DFT results

| Compound | System | Theory | Remark | Result |
|---|---|---|---|---|
| interstitial O at the asymmetric 48.9° grain boundary (1 -4 0)/(-10 -2 7) (Σ51) in bcc Mo | site ranked 49 of 121 from the most stable by a learned potential, 0.81 solute atoms per nm² | LAK + Landauer transport | the same calculation in r2SCAN missed its lab check on pure metals' clean boundaries | increase in resistance-area product over the clean boundary -0.010 fΩ m²; resistance-area product 1.06 fΩ m²; mean electron reflectivity seen from the (1 -4 0) grain 56.3 %; mean electron reflectivity seen from the (-10 -2 7) grain 54.2 %; Landauer–Büttiker conductance per unit area 0.5230 ×10¹⁵ S/m² |
| fcc Cu bicrystal with an asymmetric 52.2° Σ75 boundary (3 -4 0)∥(2 -11 10) and interstitial S at the boundary | site ranked 21 of 62 from the most stable by a learned potential, 1.04 solute atoms per nm² | LAK + Landauer transport | the same calculation in r2SCAN missed its lab check on pure metals' clean boundaries; the solute changed the boundary's structure | increase in resistance-area product over the clean boundary 0.115 fΩ m²; resistance-area product 0.317 fΩ m²; mean electron reflectivity 27.0 %; Landauer–Büttiker conductance per unit area 0.8517 ×10¹⁵ S/m² |